{"compound": "thermal ALD of Mo on Mo(110) from MoI4, then O2, then NH3", "system": "doses: 10 Pa for 2 s then 100 Pa for 10 s then 100 Pa for 10 s, with 5 s purges", "method": "a mean-field microkinetic model on RPBE//rev-vdW-DF2 (worse than guessing on published processes)", "remark": "this model missed its lab check; saturation is unsure, as dense layers rebuild the surface; no growth of Mo, with solid Mo4O11 favoured; that may be false, as this functional puts deposition too far uphill", "net areal density of Mo atoms added per cycle at 100 °C [atoms/nm²]": 0.00, "net areal density of Mo atoms added per cycle at 200 °C [atoms/nm²]": 0.00, "net areal density of Mo atoms added per cycle at 300 °C [atoms/nm²]": 0.00, "net areal density of Mo atoms added per cycle at 400 °C [atoms/nm²]": 0.00}